compound  space group  case  method  remark  result
RuCo3Si4  R3  +3% biaxial strain in the (0001) plane  DFT (PBE)  -  density of states within about 0.2 eV of the Fermi level 0.634 states/eV per atom; spin polarisation near the Fermi level -51.16 %; largest spin moment on one atom 0.278 μB; mean in-plane stress, positive in tension 9.651 GPa
orthorhombic Lu2RhCoC2  Pmmm  -1.5% equibiaxial strain in (100)  DFT (PBE)  -  density of states within about 0.2 eV of the Fermi level 0.517 states/eV per atom
rhombohedral Eu2ZnAl3  R-3m  -  SCAN  doubtful  density of states within about 0.2 eV of the Fermi level 1.055 states/eV per atom; spin polarisation near the Fermi level 58.47 %
tetragonal Cs2AuInCl6  P4/mmm  -  DFT (PBE)  doubtful  density of states within about 0.2 eV of the Fermi level 0.088 states/eV per atom